Simulation summary

Within DFT-r2SCAN, Ca4Zn3Cu3Al2 (Pm, No. 6) is found to have a volume of 18.9 Å³/atom.
A P atom occupying a S lattice site (PS) in HgZnC4N4S4 (P1, No. 1) (1 of 8 replaced) was studied in DFT-PBEsol (remark: doubtful: it relaxed to a cell whose proportions differ from the given one's by over 8%), where its substitution energy equals 1.61 eV.
Within DFT-r2SCAN, a Ti atom occupying an Al lattice site (TiAl) in 3R-CuAlO2 (1 of 16 replaced) (remark: doubtful: the run may have ended in a false, metastable or unconverged electronic or spin state) is found to have a computed widest gap near the Fermi level of 1.774 eV and a computed gap between filled and empty levels of 0.000 eV.
Within DFT-r2SCAN, a (100)-oriented slab of Mg2Ag2In (thickness: approx. 8 Å, indexing: ordered cell, substitution: Hg for outermost Ag) is found to have a work function of 3.98 eV.
HfTa2Co4Ge2Si2 (Immm, No. 71) was studied in PET-OMat-S (machine-learned potential), where its transverse speed of sound in a polycrystal equals 3.152 km/s and its elastic Debye temperature equals 436.1 K.
Within DFT-HSE06, the (001) surface of MgScPt (Pnma, No. 62) (12.4-Å-thick slab) is found to have a work function of 3.35 eV.
Within DFT-r2SCAN, the neutral Ra self-interstitial (Ra_{i}) in RaSrBr4 (R-3m, No. 166) (24 atoms per supercell) is found to have a net spin moment of the cell of 2 μB and a largest spin moment on one atom of 0.291 μB.
Within DFT-PBEsol, a Li atom occupying a Mg lattice site (LiMg) in MgIn2 (C2/c, No. 15) (1 of 8 replaced) is found to have a lattice constant a of 6.434 Å, a lattice constant b of 6.428 Å, a lattice constant c of 13.87 Å, a mean distance from the doped site to its 12 nearest neighbours of 3.177 Å and a change in volume per atom of -0.971 %.